DFT results

- amorphous SiBCN (hydrogen content 8 at.%, cell composition Si28B24N54C8H10), reaction B-N + HBr → B-Br + H-N of one molecule with one B-N bond, at one 1.46 Å bond picked for a low transition state, with the attacked B bonded to 2 N and 1 C, and the leaving N to 1 B and 2 Si at angles of 109° and 114° to the bond, in the product: r2SCAN+rVV10 (remark: the glass is a bond-switching model; the molecule falls apart with no barrier; the attacked bond doesn't fully break) q_Bader(attacked B) 1.99 e, Bader effective charge of the departing N atom -2.05 e, atoms-in-molecules (AIM) net charge of the molecule's bromine -0.62 e, partial charge (Bader) on the transferred H 0.48 e
- sp²-hybridized amorphous BN, reaction B-N + HCl → B-Cl + H-N of one molecule with one B-N bond, unreacted molecule adjacent to a 1.45 Å bond picked for a low-energy TS, target B 3-fold coordinated by N, leaving N 3-fold by B at 112° and 115° to the bond: r2SCAN+rVV10 (remark: the glass is a bond-switching model) q_Bader(attacked B) 2.26 e, Bader effective charge of the departing N atom -2.24 e, atoms-in-molecules (AIM) net charge of the molecule's chlorine -0.43 e, partial charge (Bader) on the transferred H 0.36 e